wurtzite ZnO (space group P63mc), N on O's site, charge 0, spin 1/2, about Cs symmetry, nucleus: Zn with 3 O at 1.96 to 1.98 Å and 1 N at 2.01 Å, 2.01 Å from the atom with the most spin by PBEsol on HSE06 geometries (remark: its structure isn't quite that of the measured centre) => quadrupole coupling eQVzz/h of ⁶⁷Zn -9.29 MHz, net spin on the atom (in its Voronoi cell) 0.043 electrons
InGaZnO$_{4}$ (IGZO) (space group P2/m), point defect Ir$_{\mathrm{Ga}}$, Ga and Zn ordered in rows, charge +3, spin 1/2, about Cs symmetry, nucleus: Zn with 4 O at 1.92 to 2.22 Å, 3.46 Å from the atom with the most spin, mean of 2 alike by PBEsol on HSE06 geometries => quadrupole coupling eQVzz/h of ⁶⁷Zn 36.7 MHz, net spin on the atom (in its Voronoi cell) 0.000 electrons